Relaxed structures from a DFT study of Ga on Zr's site next to Ge on Zr's site in ZrO2 (P21/c)

They can include metastable forms and reference structures, such as a clean host or a free molecule. Learned potentials proposed many of the starting structures, and made any amorphous part.

A periodic cell (GaGeO96Zr46, charge -1), relaxed in HSE06:
144
Lattice="-4.2653 -10.3944 -5.2491 4.2653 -10.3944 5.2491 -11.1837 5.1972 5.2491" pbc="T T T"
Zr -3.366 -10.204 -3.787
O -4.921 -9.075 -2.798
O -4.489 -6.528 -2.47
O -4.506 -11.734 -2.449
O -2.559 -14.713 -1.901
O -7.736 -9.457 -1.862
O -2.596 -9.495 -1.86
O -2.586 -4.28 -1.85
Zr -6.061 -10.626 -1.516
Zr -6.041 -5.406 -1.511
Zr -3.788 -13.243 -1.12
Zr -8.959 -8.016 -1.093
Zr -3.795 -8.03 -1.118
O -2.115 -17.287 -0.767
O -2.101 -12.104 -0.791
O -12.417 -6.881 -0.794
O -7.263 -6.875 -0.782
O -2.095 -6.889 -0.784
O -7.311 -12.042 -0.746
O -0.207 -14.353 -0.116
O -5.369 -14.322 -0.141
O -10.504 -9.167 -0.122
O -5.363 -9.126 -0.143
O -0.189 -9.13 -0.132
O -0.206 -3.977 -0.118
O -10.539 -3.936 -0.142
O -5.355 -3.914 -0.137
O -4.935 -11.669 0.137
O -10.085 -6.472 0.113
O -4.927 -6.459 0.135
O -3.022 -13.927 0.755
O -8.187 -8.714 0.765
O -3.025 -8.714 0.766
O -13.383 -3.496 0.755
O -8.192 -3.509 0.765
O -3.015 -3.512 0.755
Zr -1.376 -17.986 1.113
Zr -6.509 -12.763 1.098
Zr -1.333 -12.774 1.105
Zr -11.638 -7.576 1.096
Zr -6.507 -7.583 1.096
Zr -1.337 -7.573 1.104
Zr -11.671 -2.378 1.076
Zr -6.504 -2.371 1.105
Zr -1.313 -2.368 1.12
Zr -4.253 -15.37 1.522
Zr 0.896 -15.376 1.53
Zr -4.247 -10.176 1.522
Zr 0.926 -10.156 1.524
Zr -9.413 -4.981 1.507
Zr -4.245 -4.961 1.508
Zr 0.967 -5.01 1.497
Zr -4.261 0.225 1.541
Zr -9.437 -10.206 1.569
O -2.552 -11.313 1.844
O -12.825 -6.103 1.841
O -7.711 -6.108 1.827
O -2.547 -6.108 1.84
O -2.558 -16.515 1.858
O -7.705 -11.303 1.857
O -7.718 -0.91 1.862
O -2.573 -0.928 1.875
O -5.824 -14.25 2.488
O -0.656 -14.25 2.501
O -5.801 -9.058 2.491
O -0.666 -9.061 2.491
O -10.964 -9.006 2.506
O -10.985 -3.856 2.481
O -5.809 -3.854 2.467
O -0.62 -3.891 2.486
O -5.83 1.347 2.508
O -5.392 -16.907 2.743
O -0.201 -6.539 2.74
O -10.52 -1.313 2.75
O -5.364 -11.719 2.754
O -0.212 -11.714 2.759
O -10.5 -6.503 2.752
O -5.375 -6.525 2.762
O -5.394 -1.311 2.814
O -10.327 -11.46 3.013
O -8.689 -14.65 3.362
O -3.48 -14.669 3.391
O -3.477 -9.479 3.399
O 1.664 -9.489 3.394
O -8.565 -9.4 3.384
O -8.645 -4.284 3.37
O -3.467 -4.262 3.378
O -8.656 0.91 3.411
Zr -6.982 -15.801 3.69
Zr -12.043 -10.649 3.744
Zr -6.938 -10.606 3.732
Zr -1.783 -10.609 3.73
Zr -12.088 -5.424 3.718
Zr -6.951 -5.426 3.714
Zr -1.776 -5.417 3.712
Zr -12.079 -0.215 3.733
Zr -6.98 -0.204 3.753
Zr -9.891 -13.177 4.094
Zr -4.701 -13.207 4.146
Zr -9.833 -8.012 4.148
Zr 0.474 -8.035 4.14
Zr -9.868 -2.828 4.113
Zr 0.516 -13.175 4.155
Zr -4.7 -8.013 4.156
Zr -4.718 -2.838 4.159
Zr -9.899 2.456 4.164
O -8.125 -12.092 4.47
O -2.997 -12.075 4.475
O 2.234 -12.05 4.494
O -8.164 -6.852 4.494
O -2.999 -6.876 4.464
O -8.143 -1.741 4.493
O -11.406 -14.508 4.954
O -6.272 -3.971 5.045
O -6.255 -9.129 5.13
O -1.12 -9.128 5.124
O -10.995 -11.725 5.446
O -5.804 -11.661 5.384
O -0.661 -11.659 5.398
O -10.968 -6.466 5.38
O -5.823 -6.473 5.417
O -0.664 -6.455 5.372
O -10.937 -1.292 5.372
O -5.979 -1.371 5.534
O -10.826 3.758 5.554
O -9.075 -8.703 6.032
O -3.918 -8.705 6.026
O 1.21 -8.721 6.021
O -9.01 -3.478 6.001
O -3.918 -3.53 5.993
O -9.019 1.631 5.996
Ge -7.52 -2.381 6.189
Zr -7.41 -7.522 6.389
Zr -2.246 -7.548 6.353
Zr -5.142 -10.152 6.78
Zr -5.229 -4.9 6.765
O -8.582 -11.29 7.092
O -8.627 -6.093 7.107
O -3.486 -6.089 7.084
O -8.426 -1.025 7.064
O -6.671 -3.423 7.482
O -6.693 -8.986 7.758
O -6.374 -6.346 8.099
Ga -7.99 -5.408 8.945

A periodic cell (GaGeO96Zr46, charge -3), relaxed in HSE06:
144
Lattice="-4.2653 -10.3944 -5.2491 4.2653 -10.3944 5.2491 -11.1837 5.1972 5.2491" pbc="T T T"
Zr -3.399 -10.204 -3.748
O -4.832 -9.227 -2.56
O -4.51 -11.783 -2.439
O -4.348 -6.401 -2.343
O -2.588 -14.667 -1.85
O -2.489 -9.425 -1.867
O -2.551 -4.253 -1.856
O -7.773 -9.51 -1.815
Zr -6.022 -10.587 -1.505
Zr -6.006 -5.423 -1.533
Zr -3.803 -13.228 -1.096
Zr -8.943 -8.009 -1.098
Zr -3.815 -8.03 -1.131
O -2.156 -17.235 -0.794
O -7.255 -12.123 -0.787
O -2.115 -12.07 -0.776
O -12.397 -6.901 -0.784
O -7.246 -6.894 -0.779
O -2.078 -6.893 -0.781
O -5.385 -14.318 -0.127
O -0.277 -14.285 -0.122
O -10.512 -9.133 -0.129
O -5.406 -9.109 -0.056
O -0.216 -9.127 -0.126
O -0.222 -3.989 -0.115
O -10.522 -3.949 -0.123
O -5.346 -3.913 -0.137
O -10.066 -6.467 0.122
O -4.935 -11.643 0.152
O -4.941 -6.46 0.174
O -3.059 -13.87 0.803
O -8.206 -8.677 0.802
O -3.044 -8.71 0.772
O -13.388 -3.49 0.778
O -8.19 -3.498 0.791
O -3.028 -3.491 0.766
Ge -1.619 -17.952 1.007
Zr -6.506 -12.781 1.094
Zr -1.333 -12.769 1.103
Zr -11.645 -7.583 1.096
Zr -6.49 -7.575 1.118
Zr -1.346 -7.575 1.083
Zr -11.676 -2.39 1.08
Zr -6.479 -2.38 1.084
Zr -1.308 -2.356 1.113
Zr -4.239 -15.372 1.536
Zr 0.852 -15.435 1.506
Zr -9.403 -10.183 1.521
Zr -4.264 -10.165 1.54
Zr 0.905 -10.16 1.524
Zr -9.402 -4.982 1.525
Zr -4.247 -4.961 1.507
Zr 0.917 -4.98 1.524
Zr -4.251 0.215 1.53
O -7.685 -11.278 1.822
O -2.553 -11.286 1.844
O -12.819 -6.102 1.843
O -7.697 -6.089 1.847
O -2.559 -6.104 1.832
O -7.691 -0.892 1.818
O -2.536 -0.866 1.839
O -2.554 -16.45 1.853
O -5.823 -14.259 2.502
O -0.659 -14.23 2.499
O -10.958 -9.063 2.505
O -5.832 -9.055 2.534
O -0.678 -9.063 2.487
O -10.948 -3.857 2.488
O -5.819 -3.866 2.484
O -0.669 -3.897 2.503
O -5.83 1.335 2.497
O -5.368 -16.926 2.744
O -10.502 -11.729 2.674
O -0.206 -11.711 2.747
O -0.235 -6.539 2.736
O -10.513 -1.328 2.748
O -5.371 -1.341 2.73
O -5.37 -11.731 2.762
O -10.491 -6.536 2.75
O -5.374 -6.528 2.779
O -8.613 -14.678 3.387
O -3.488 -14.678 3.423
O -8.641 -9.506 3.418
O -3.501 -9.489 3.416
O 1.659 -9.48 3.415
O -8.636 -4.301 3.413
O -3.487 -4.294 3.394
O -8.642 0.906 3.403
Zr -6.949 -15.817 3.714
Zr -12.045 -10.631 3.726
Zr -6.954 -10.642 3.744
Zr -1.788 -10.617 3.721
Zr -12.085 -5.412 3.714
Zr -6.942 -5.425 3.737
Zr -1.786 -5.416 3.716
Zr -12.084 -0.223 3.722
Zr -6.947 -0.202 3.707
Zr 0.55 -13.177 4.134
Zr 0.447 -8.027 4.123
Zr -9.844 -2.813 4.145
Zr -4.687 -2.819 4.146
Zr -9.928 -13.272 4.158
Zr -4.698 -13.221 4.151
Zr -9.848 -8.027 4.167
Zr -4.716 -8.021 4.172
Zr -9.893 2.424 4.178
O -8.106 -12.157 4.426
O -8.136 -1.695 4.435
O -2.991 -12.092 4.462
O 2.268 -12.045 4.466
O -8.143 -6.902 4.473
O -3.013 -6.887 4.461
O -11.266 -14.719 4.926
O -6.277 -9.148 5.146
O -1.182 -9.13 5.093
O -6.259 -3.942 5.099
O -10.777 -11.538 5.195
O -5.797 -1.26 5.338
O -5.807 -11.67 5.386
O -0.646 -11.648 5.364
O -10.949 -6.456 5.377
O -5.83 -6.479 5.413
O -0.689 -6.439 5.361
O -10.932 -1.289 5.378
O -10.78 3.676 5.613
O -9.106 -8.694 6.044
O -3.939 -8.695 6.037
O -9.075 -3.494 6.018
O -3.94 -3.512 6.03
O -9.007 1.617 6.013
O 1.034 -8.606 6.053
Zr -2.226 -7.574 6.338
Zr -7.363 -2.371 6.332
Zr -7.415 -7.565 6.399
Zr -5.145 -10.17 6.787
Zr -5.176 -4.98 6.81
O -8.563 -11.284 7.066
O -8.591 -6.07 7.089
O -3.449 -6.118 7.094
O -8.587 -0.93 7.101
O -6.692 -3.81 7.682
O -6.702 -9.04 7.76
O -6.312 -6.481 8.071
Ga -7.935 -5.388 8.868

A periodic cell (GaGeO96Zr46, charge -1), relaxed in DD-r2SCAN (20.6% exact exchange):
144
Lattice="-4.2734 -10.3983 -5.2344 4.2734 -10.3983 5.2344 -11.1317 5.1992 5.2344" pbc="T T T"
Zr -3.376 -10.217 -3.771
O -4.928 -9.081 -2.778
O -4.479 -6.535 -2.465
O -4.497 -11.741 -2.444
O -2.57 -14.74 -1.879
O -7.736 -9.482 -1.836
O -2.613 -9.521 -1.832
O -2.602 -4.303 -1.823
Zr -6.049 -10.629 -1.508
Zr -6.029 -5.406 -1.502
Zr -3.783 -13.246 -1.113
Zr -8.94 -8.017 -1.087
Zr -3.792 -8.03 -1.109
O -2.102 -17.314 -0.775
O -7.285 -12.067 -0.753
O -2.083 -12.131 -0.801
O -12.372 -6.908 -0.803
O -7.233 -6.898 -0.79
O -2.079 -6.913 -0.795
O -0.237 -19.721 -0.285
O -0.214 -14.364 -0.107
O -5.363 -14.331 -0.131
O -10.482 -9.176 -0.112
O -5.357 -9.135 -0.131
O -0.198 -9.136 -0.12
O -0.213 -3.983 -0.107
O -10.519 -3.941 -0.131
O -5.349 -3.92 -0.123
O -4.914 -11.677 0.134
O -10.051 -6.475 0.112
O -4.906 -6.463 0.134
O -3.024 -13.918 0.772
O -8.175 -8.7 0.783
O -3.029 -8.701 0.786
O -13.361 -3.481 0.775
O -8.182 -3.494 0.784
O -3.018 -3.497 0.772
Zr -1.367 -18.004 1.111
Zr -6.487 -12.778 1.099
Zr -1.324 -12.787 1.106
Zr -11.601 -7.588 1.098
Zr -6.484 -7.593 1.098
Zr -1.329 -7.583 1.105
Zr -11.636 -2.387 1.077
Zr -6.482 -2.38 1.107
Zr -1.304 -2.377 1.12
Zr -4.237 -15.385 1.522
Zr 0.895 -15.39 1.531
Zr -4.232 -10.188 1.522
Zr 0.93 -10.165 1.525
Zr -9.384 -4.991 1.506
Zr -4.23 -4.969 1.511
Zr 0.973 -5.025 1.497
Zr -4.247 0.216 1.543
Zr -9.406 -10.217 1.565
O -2.531 -16.509 1.842
O -7.662 -11.292 1.84
O -2.525 -11.303 1.827
O -12.77 -6.091 1.824
O -7.67 -6.094 1.812
O -2.521 -6.093 1.823
O -7.677 -0.896 1.846
O -2.548 -0.915 1.86
O -5.805 -14.259 2.491
O -0.653 -14.256 2.505
O -5.783 -9.062 2.495
O -0.662 -9.065 2.495
O -10.932 -9.014 2.509
O -10.955 -3.86 2.485
O -5.795 -3.857 2.478
O -0.614 -3.894 2.488
O -5.814 1.346 2.512
O -5.361 -16.918 2.734
O -5.333 -11.729 2.745
O -10.456 -6.512 2.744
O -0.184 -6.546 2.731
O -10.475 -1.32 2.74
O -0.194 -11.723 2.75
O -5.344 -6.529 2.754
O -5.363 -1.315 2.807
O -10.278 -11.469 3.002
O -8.666 -14.675 3.376
O -3.471 -14.696 3.402
O -3.47 -9.503 3.411
O 1.661 -9.512 3.405
O -8.538 -9.418 3.393
O -8.625 -4.307 3.38
O -3.462 -4.282 3.391
O -8.636 0.886 3.422
Zr -6.949 -15.805 3.684
Zr -11.993 -10.656 3.733
Zr -6.905 -10.608 3.726
Zr -1.764 -10.612 3.724
Zr -12.039 -5.423 3.712
Zr -6.919 -5.422 3.71
Zr -1.757 -5.415 3.706
Zr -12.029 -0.212 3.727
Zr -6.948 -0.204 3.75
Zr -9.853 -13.181 4.089
Zr -4.674 -13.21 4.138
Zr 0.529 -13.176 4.148
Zr -9.793 -8.013 4.141
Zr -4.675 -8.012 4.149
Zr 0.486 -8.037 4.134
Zr -9.826 -2.827 4.107
Zr -4.698 -2.833 4.159
Zr -9.856 2.456 4.155
O -8.075 -12.118 4.446
O -2.962 -6.899 4.44
O -2.959 -12.101 4.451
O 2.259 -12.067 4.467
O -8.112 -6.873 4.474
O -8.086 -1.765 4.472
O -6.229 -9.132 5.127
O -1.107 -9.136 5.12
O -6.269 -3.959 5.055
O -10.939 -11.731 5.429
O -5.763 -11.666 5.367
O -0.633 -11.666 5.382
O -10.91 -6.467 5.365
O -5.781 -6.468 5.4
O -0.637 -6.459 5.355
O -10.879 -1.294 5.355
O -5.935 -1.379 5.52
O -10.77 3.758 5.537
O -9.044 -8.686 6.039
O -3.901 -8.692 6.03
O 1.213 -8.709 6.025
O -8.97 -3.469 6.001
O -3.902 -3.52 5.997
O -8.98 1.64 5.998
Ge -7.468 -2.403 6.166
Zr -2.216 -7.558 6.34
Zr -7.365 -7.531 6.377
Zr -5.105 -10.165 6.764
Zr -5.198 -4.909 6.761
O -8.359 -1.028 7.028
O -8.517 -11.276 7.058
O -8.555 -6.072 7.081
O -3.442 -6.078 7.056
O -6.637 -3.423 7.478
O -6.654 -8.992 7.747
O -6.323 -6.352 8.083
Ga -7.936 -5.409 8.922

A periodic cell (GaGeO96Zr46, charge -3), relaxed in DD-r2SCAN (20.6% exact exchange):
144
Lattice="-4.2734 -10.3983 -5.2344 4.2734 -10.3983 5.2344 -11.1317 5.1992 5.2344" pbc="T T T"
Zr -3.411 -10.209 -3.736
O -4.832 -9.227 -2.543
O -4.502 -11.783 -2.436
O -4.336 -6.397 -2.339
O -2.603 -14.688 -1.825
O -7.775 -9.532 -1.79
O -2.501 -9.443 -1.842
O -2.561 -4.264 -1.832
Zr -6.012 -10.583 -1.497
Zr -5.992 -5.417 -1.527
Zr -3.799 -13.222 -1.09
Zr -8.924 -8.003 -1.096
Zr -3.812 -8.025 -1.127
O -2.141 -17.256 -0.793
O -7.222 -12.147 -0.802
O -2.099 -12.09 -0.788
O -12.35 -6.921 -0.799
O -7.213 -6.914 -0.796
O -2.062 -6.911 -0.794
O -5.377 -14.322 -0.118
O -0.284 -14.286 -0.116
O -10.489 -9.135 -0.123
O -0.223 -9.128 -0.118
O -0.229 -3.987 -0.106
O -10.5 -3.948 -0.117
O -5.337 -3.915 -0.13
O -5.4 -9.113 -0.047
O -4.914 -11.644 0.148
O -10.03 -6.464 0.116
O -4.921 -6.459 0.17
O -3.063 -13.852 0.821
O -8.197 -8.655 0.819
O -3.048 -8.689 0.79
O -13.364 -3.469 0.796
O -8.178 -3.477 0.806
O -3.032 -3.465 0.782
Ge -1.632 -17.951 1.002
Zr -6.484 -12.788 1.094
Zr -1.324 -12.774 1.103
Zr -11.607 -7.588 1.094
Zr -6.468 -7.58 1.118
Zr -1.338 -7.58 1.08
Zr -11.64 -2.393 1.078
Zr -6.454 -2.383 1.081
Zr -1.298 -2.354 1.109
Zr -4.224 -15.379 1.53
Zr 0.856 -15.44 1.503
Zr -9.371 -10.189 1.516
Zr -4.25 -10.171 1.539
Zr 0.908 -10.165 1.522
Zr -9.371 -4.986 1.52
Zr -4.23 -4.965 1.504
Zr 0.917 -4.984 1.522
Zr -4.233 0.215 1.526
O -2.521 -16.437 1.824
O -7.641 -11.257 1.799
O -2.524 -11.266 1.823
O -12.763 -6.084 1.822
O -7.652 -6.066 1.825
O -2.529 -6.08 1.81
O -7.646 -0.871 1.795
O -2.507 -0.839 1.816
O -5.803 -14.26 2.501
O -0.653 -14.229 2.5
O -10.925 -9.063 2.504
O -5.814 -9.053 2.536
O -0.673 -9.062 2.488
O -10.915 -3.855 2.487
O -5.801 -3.862 2.486
O -0.664 -3.89 2.503
O -5.811 1.341 2.496
O -5.336 -16.93 2.73
O -10.457 -11.738 2.663
O -0.188 -11.712 2.735
O -10.443 -6.539 2.737
O -0.217 -6.54 2.725
O -10.466 -1.328 2.735
O -5.336 -1.339 2.718
O -5.339 -11.735 2.75
O -5.341 -6.528 2.767
O -8.591 -14.695 3.394
O -3.479 -14.706 3.43
O -8.618 -9.526 3.426
O -3.494 -9.511 3.427
O 1.659 -9.495 3.425
O -8.614 -4.32 3.422
O -3.481 -4.314 3.404
O -8.618 0.887 3.409
Zr -6.916 -15.813 3.705
Zr -11.995 -10.626 3.718
Zr -6.922 -10.639 3.737
Zr -1.768 -10.613 3.711
Zr -12.034 -5.406 3.705
Zr -6.907 -5.418 3.729
Zr -1.766 -5.409 3.707
Zr -12.034 -0.215 3.714
Zr -6.911 -0.195 3.698
Zr -4.67 -13.219 4.14
Zr 0.567 -13.17 4.123
Zr 0.459 -8.023 4.112
Zr -9.801 -2.806 4.133
Zr -4.66 -2.812 4.136
Zr -9.895 -13.272 4.156
Zr -9.804 -8.021 4.155
Zr -4.689 -8.016 4.163
Zr -9.848 2.43 4.166
O -8.057 -12.177 4.399
O -2.95 -12.116 4.431
O 2.296 -12.053 4.434
O -8.086 -6.921 4.445
O -2.973 -6.908 4.431
O -8.081 -1.713 4.408
O -11.217 -14.739 4.915
O -6.248 -9.15 5.141
O -1.161 -9.134 5.085
O -6.229 -3.942 5.095
O -10.716 -11.528 5.176
O -0.617 -11.647 5.344
O -0.661 -6.435 5.34
O -5.754 -1.256 5.32
O -5.765 -11.671 5.365
O -10.89 -6.452 5.358
O -5.786 -6.476 5.395
O -10.875 -1.284 5.358
O -10.719 3.677 5.596
O -9.071 -8.672 6.045
O -3.919 -8.675 6.038
O -9.042 -3.472 6.019
O -3.923 -3.489 6.033
O -8.967 1.63 6.011
O 1.032 -8.571 6.063
Zr -2.195 -7.578 6.322
Zr -7.318 -2.376 6.318
Zr -7.368 -7.569 6.384
Zr -5.106 -10.177 6.768
Zr -5.141 -4.983 6.797
O -8.496 -11.263 7.031
O -3.4 -6.096 7.058
O -8.521 -6.046 7.056
O -8.526 -0.914 7.073
O -6.659 -9.039 7.746
O -6.666 -3.816 7.675
O -6.259 -6.481 8.048
Ga -7.874 -5.377 8.836

A periodic cell (GaGeO96Zr46, charge -1), relaxed in r2SCAN:
144
Lattice="-4.2817 -10.4501 -5.2588 4.2817 -10.4501 5.2588 -11.1779 5.2251 5.2588" pbc="T T T"
Zr -3.385 -10.264 -3.791
O -4.945 -9.125 -2.792
O -4.505 -11.801 -2.455
O -4.489 -6.569 -2.476
O -2.577 -14.817 -1.882
O -2.621 -9.573 -1.835
O -7.762 -9.534 -1.838
O -2.61 -4.329 -1.826
Zr -6.066 -10.686 -1.513
Zr -6.046 -5.437 -1.506
Zr -3.796 -13.319 -1.121
Zr -8.972 -8.061 -1.094
Zr -3.806 -8.075 -1.117
O -2.106 -17.405 -0.782
O -2.089 -12.197 -0.811
O -7.308 -12.132 -0.763
O -2.086 -6.952 -0.804
O -12.413 -6.948 -0.813
O -7.256 -6.936 -0.799
O -0.236 -19.821 -0.284
O -5.386 -14.403 -0.133
O -0.218 -14.438 -0.109
O -10.522 -9.221 -0.113
O -5.38 -9.181 -0.133
O -0.206 -9.183 -0.123
O -10.559 -3.961 -0.133
O -0.216 -4.004 -0.109
O -5.372 -3.94 -0.124
O -4.928 -11.734 0.136
O -10.083 -6.506 0.114
O -4.92 -6.494 0.136
O -3.036 -13.984 0.781
O -8.207 -8.739 0.794
O -3.043 -8.74 0.795
O -13.409 -3.494 0.785
O -8.212 -3.507 0.794
O -3.031 -3.511 0.782
Zr -1.372 -18.088 1.12
Zr -6.509 -12.836 1.106
Zr -1.329 -12.847 1.113
Zr -11.64 -7.621 1.105
Zr -6.506 -7.626 1.106
Zr -1.334 -7.616 1.113
Zr -11.676 -2.393 1.084
Zr -6.504 -2.387 1.115
Zr -1.308 -2.384 1.126
Zr -4.256 -15.457 1.528
Zr 0.895 -15.461 1.535
Zr -4.251 -10.234 1.526
Zr 0.924 -10.213 1.529
Zr -9.421 -5.01 1.512
Zr -4.25 -4.989 1.516
Zr 0.975 -5.047 1.502
Zr -4.266 0.222 1.548
Zr -9.443 -10.264 1.57
O -2.542 -16.587 1.846
O -2.535 -11.355 1.83
O -7.691 -11.344 1.842
O -12.817 -6.117 1.826
O -7.698 -6.119 1.816
O -2.533 -6.12 1.826
O -7.705 -0.894 1.848
O -2.557 -0.914 1.863
O -5.832 -14.328 2.501
O -0.663 -14.327 2.516
O -10.976 -9.06 2.519
O -5.81 -9.106 2.505
O -0.673 -9.11 2.506
O -11.001 -3.879 2.494
O -5.822 -3.875 2.491
O -0.623 -3.913 2.497
O -5.84 1.354 2.522
O -5.379 -17.003 2.749
O -0.187 -6.58 2.745
O -5.351 -11.789 2.758
O -0.196 -11.782 2.764
O -5.365 -6.563 2.768
O -10.493 -6.546 2.758
O -10.513 -1.328 2.752
O -5.382 -1.322 2.82
O -10.314 -11.53 3.013
O -8.7 -14.753 3.398
O -3.489 -14.773 3.424
O -3.488 -9.554 3.432
O 1.659 -9.564 3.426
O -8.574 -9.471 3.417
O -8.662 -4.333 3.402
O -3.48 -4.308 3.413
O -8.672 0.886 3.444
Zr -6.975 -15.889 3.705
Zr -6.931 -10.664 3.745
Zr -1.773 -10.669 3.744
Zr -12.086 -5.456 3.731
Zr -6.948 -5.453 3.73
Zr -1.766 -5.446 3.725
Zr -12.075 -0.218 3.746
Zr -12.039 -10.716 3.75
Zr -6.975 -0.209 3.769
Zr -9.893 -13.25 4.108
Zr -9.873 -2.846 4.122
Zr -4.698 -13.281 4.156
Zr 0.525 -13.246 4.166
Zr -9.836 -8.058 4.159
Zr -4.698 -8.056 4.166
Zr 0.48 -8.081 4.151
Zr -4.72 -2.85 4.176
Zr -9.898 2.464 4.173
O -8.106 -12.182 4.461
O -2.975 -12.165 4.467
O 2.261 -12.133 4.483
O -8.146 -6.911 4.489
O -2.977 -6.937 4.456
O -8.124 -1.777 4.484
O -6.26 -9.177 5.15
O -1.121 -9.182 5.143
O -6.308 -3.973 5.084
O -5.785 -11.721 5.393
O -0.639 -11.723 5.408
O -10.953 -6.5 5.391
O -5.805 -6.496 5.425
O -0.642 -6.49 5.382
O -10.923 -1.3 5.381
O -10.98 -11.789 5.454
O -5.956 -1.381 5.542
O -10.813 3.778 5.561
O -9.02 -3.485 6.032
O -3.925 -3.533 6.03
O -9.02 1.653 6.032
O -9.085 -8.723 6.075
O -3.923 -8.73 6.064
O 1.21 -8.749 6.059
Ge -7.501 -2.42 6.19
Zr -7.396 -7.563 6.408
Zr -2.229 -7.591 6.372
Zr -5.134 -10.21 6.794
Zr -5.224 -4.93 6.793
O -8.555 -11.327 7.084
O -8.593 -6.096 7.109
O -3.46 -6.104 7.084
O -8.4 -1.029 7.058
O -6.673 -3.449 7.523
O -6.69 -9.035 7.781
O -6.35 -6.387 8.119
Ga -7.972 -5.437 8.963

A periodic cell (GaGeO96Zr46, charge -3), relaxed in r2SCAN:
144
Lattice="-4.2817 -10.4501 -5.2588 4.2817 -10.4501 5.2588 -11.1779 5.2251 5.2588" pbc="T T T"
Zr -3.419 -10.258 -3.754
O -4.856 -9.263 -2.568
O -4.508 -11.838 -2.447
O -4.348 -6.435 -2.354
O -2.611 -14.767 -1.827
O -7.801 -9.582 -1.793
O -2.514 -9.499 -1.842
O -2.569 -4.292 -1.834
Zr -6.03 -10.638 -1.502
Zr -6.01 -5.449 -1.532
Zr -3.813 -13.293 -1.097
Zr -3.826 -8.067 -1.134
Zr -8.957 -8.048 -1.103
O -2.142 -17.349 -0.809
O -7.245 -12.21 -0.811
O -2.103 -12.156 -0.797
O -12.393 -6.959 -0.808
O -7.236 -6.953 -0.804
O -2.067 -6.951 -0.805
O -5.399 -14.394 -0.12
O -0.288 -14.362 -0.115
O -10.53 -9.182 -0.124
O -5.421 -9.157 -0.052
O -0.229 -9.175 -0.12
O -10.542 -3.968 -0.118
O -0.233 -4.007 -0.108
O -5.36 -3.935 -0.131
O -4.928 -11.699 0.149
O -10.062 -6.495 0.118
O -4.934 -6.49 0.17
O -3.076 -13.915 0.831
O -8.227 -8.695 0.828
O -3.061 -8.726 0.8
O -13.414 -3.483 0.806
O -8.21 -3.49 0.817
O -3.044 -3.48 0.79
Ge -1.623 -18.043 1.01
Zr -6.505 -12.847 1.101
Zr -1.329 -12.834 1.111
Zr -11.646 -7.621 1.101
Zr -6.49 -7.613 1.125
Zr -1.342 -7.612 1.088
Zr -11.681 -2.399 1.086
Zr -6.477 -2.391 1.089
Zr -1.304 -2.36 1.115
Zr -4.241 -15.453 1.536
Zr 0.854 -15.512 1.509
Zr -9.408 -10.235 1.522
Zr -4.267 -10.216 1.543
Zr 0.903 -10.211 1.525
Zr -9.408 -5.006 1.526
Zr -4.249 -4.984 1.509
Zr 0.916 -5.003 1.527
Zr -4.253 0.22 1.531
O -2.529 -16.512 1.83
O -7.67 -11.312 1.804
O -2.534 -11.317 1.825
O -12.808 -6.109 1.825
O -7.681 -6.092 1.828
O -2.539 -6.106 1.813
O -7.675 -0.87 1.798
O -2.518 -0.841 1.822
O -5.83 -14.33 2.512
O -0.662 -14.299 2.513
O -10.97 -9.108 2.515
O -5.841 -9.098 2.545
O -0.683 -9.106 2.499
O -10.962 -3.873 2.498
O -5.829 -3.88 2.497
O -0.673 -3.906 2.514
O -5.838 1.349 2.507
O -5.355 -17.016 2.744
O -10.492 -11.798 2.679
O -0.189 -11.772 2.748
O -0.217 -6.573 2.739
O -10.503 -1.335 2.748
O -5.356 -1.347 2.732
O -5.357 -11.794 2.763
O -10.48 -6.573 2.751
O -5.36 -6.562 2.781
O -8.627 -14.772 3.416
O -8.654 -9.578 3.448
O -3.512 -9.563 3.449
O 1.657 -9.548 3.443
O -8.651 -4.347 3.444
O -3.498 -4.339 3.425
O -8.655 0.888 3.432
O -3.497 -14.783 3.453
Zr -6.943 -15.897 3.724
Zr -12.042 -10.685 3.737
Zr -1.777 -10.671 3.731
Zr -12.081 -5.439 3.725
Zr -6.934 -5.45 3.748
Zr -1.774 -5.44 3.726
Zr -12.078 -0.221 3.734
Zr -6.939 -0.2 3.717
Zr -6.948 -10.697 3.755
Zr 0.562 -13.24 4.141
Zr 0.455 -8.069 4.131
Zr -9.934 -13.34 4.172
Zr -4.694 -13.29 4.157
Zr -9.847 -8.067 4.173
Zr -4.712 -8.061 4.179
Zr -9.844 -2.825 4.15
Zr -4.683 -2.83 4.154
Zr -9.891 2.439 4.183
O -8.092 -12.24 4.416
O -2.966 -12.181 4.447
O -2.987 -6.946 4.446
O -8.114 -1.728 4.422
O 2.297 -12.117 4.451
O -8.12 -6.961 4.46
O -11.274 -14.801 4.945
O -1.176 -9.181 5.11
O -6.261 -3.963 5.119
O -10.763 -11.593 5.208
O -6.279 -9.197 5.163
O -5.778 -1.261 5.346
O -5.789 -11.728 5.391
O -0.623 -11.705 5.37
O -10.933 -6.485 5.383
O -5.81 -6.508 5.422
O -0.665 -6.467 5.367
O -10.917 -1.289 5.384
O -10.763 3.702 5.617
O -9.009 1.646 6.047
O -9.112 -8.713 6.079
O -3.941 -8.714 6.072
O 1.035 -8.62 6.092
O -9.083 -3.485 6.052
O -3.945 -3.502 6.067
Zr -7.351 -2.383 6.349
Zr -7.401 -7.603 6.415
Zr -2.208 -7.611 6.353
Zr -5.134 -10.222 6.797
Zr -5.169 -5.003 6.825
O -8.535 -11.315 7.059
O -8.562 -6.074 7.082
O -3.421 -6.123 7.085
O -8.561 -0.911 7.097
O -6.705 -3.836 7.713
O -6.695 -9.082 7.78
O -6.291 -6.511 8.087
Ga -7.912 -5.405 8.875
